Calculated properties

LDA run on tetragonal ordered PbS₀.₆Te₀.₄ in I4/mmm, tetragonal finished: volume = 28.2 Å³ per atom
PBEsol run on FeNiO2 in C2/m finished: formation energy = -0.79 eV per atom
PBE run on orthorhombic ordered PdSi₀.₅Ge₀.₅ in Pmc2₁, orthorhombic finished: density of states within about 0.2 eV of the Fermi level = 0.279 states/eV per atom
PBE+D3(BJ) run on rhombohedral ordered GaTe₀.₅Se₀.₅ in R3m, rhombohedral, -1.5% biaxial strain parallel to (0001) finished: energy relative to the unstrained cell = 3.902 meV/atom, mean in-plane stress, positive in tension = -1.481 GPa
rVV10 run on orthorhombic C in Fmmm, orthorhombic, [010]–[001] shear strain: +4.5% finished: energy relative to the unstrained cell = -0.128 meV/atom, shear stress = -0.098 GPa
GFN1-xTB (tight binding) run on rhombohedral ordered Sn₀.₆Ge₀.₂Si₀.₂ in R3m, rhombohedral finished: elastic constant C44 = 18.47 GPa
MACE-MPA-0 (machine-learned potential) run on monoclinic Sc₃InGa₂N₆ in Cm, monoclinic, ε_biax = +1.5% in the (001) plane, all other strains zero finished: energy relative to the unstrained cell = 6.366 meV/atom, mean in-plane stress, positive in tension = 5.880 GPa
PBE run on CsCl-type LiHg in Pm3̄m, cubic, +1.5% axial strain along [110] at fixed cross-section finished: density of states within about 0.2 eV of the Fermi level = 0.300 states/eV per atom, mean Fermi velocity = 11.93 10⁵ m/s, energy relative to the unstrained cell = 1.106 meV/atom, uniaxial stress, positive in tension = 1.373 GPa
PBEsol run on trigonal GaAl₂As₃ in P3m1, trigonal, +2.4% biaxial strain parallel to (0001) finished: lowest optical phonon at the zone centre (negative if imaginary) = 58.66 cm⁻¹
r2SCAN0 run on rhombohedral GaCdInO₄ in R3m, rhombohedral, lattice parameters set to ScCdInO₄ values finished: calculated band gap = 2.96 eV
BLYP run on Ti7NiSi8 in Pm finished: density of states within about 0.4 eV of the Fermi level = 0.586 states/eV per atom
PBEsol run on tetragonal MnCo₃ in P4/mmm, tetragonal finished: lowest optical phonon at the zone centre (negative if imaginary) = 210.4 cm⁻¹
SevenNet-l3i5 (machine-learned potential) run on rhombohedral RuCo₃ in R3̄m, rhombohedral finished: volume = 11.9 Å³ per atom
PBE+D3(BJ) run on trigonal HfZr₂S₅Se in P3m1, trigonal, [11̄00]–[112̄0] shear strain: +6.75% finished: mean distance to the nearest neighbour = 2.539 Å, shortest distance from Hf to its first shell of neighbours = 2.517 Å, longest distance from Hf to its first shell of neighbours = 2.577 Å
r²SCAN run on TaNbAsP in Imm2, -3.6% biaxial strain in the (010) plane finished: lattice constant a = 3.255 Å, lattice constant b = 3.519 Å, lattice constant c = 11.19 Å, density = 9.843 g/cm³, mean distance to the nearest neighbour = 2.520 Å, shortest distance from Ta to its first shell of neighbours = 2.476 Å
SevenNet-l3i5 (machine-learned potential) run on cubic Li₂AgSbBr₆ in Fm3̄m, cubic finished: formation energy = -0.74 eV per atom